First-principles data

crystal & space group & method & result \\
\hline
AuRbS$_{2}$Zn & Cmme, #67 & G0W0 with spin-orbit coupling & calculated band gap 3.0 eV \\
Bi$_{2}$In$_{4}$S$_{9}$ & P2$_{1}$/m, #11 & r2SCAN+rVV10 & energy of the cheapest swap of two unlike atoms 1.11 eV \\